Task: estimate the DFT-r2SCAN result for Al₃CaPd₂ in #63.
Answer: Pd 4d orbital occupancy per atom 9.3, barycentre of the filled part of the Pd 4d band referenced to the Fermi energy -4.04 eV, Al 3p orbital occupancy per atom 2.4 and barycentre of the filled part of the Al 3p band referenced to the Fermi energy -3.14 eV